Simulation summary

tetragonal trilead tetraoxide, Al at the Pb position (3-fold site), substituted fraction x = 1/12 / SevenNet-l3i5 (machine-learned potential) / energy of substitution -3.56 eV
C15 TaV2 in Fd-3m, Co at the vanadium position, substituted fraction x = 1/16 / r2SCAN / energy of substitution -1.32 eV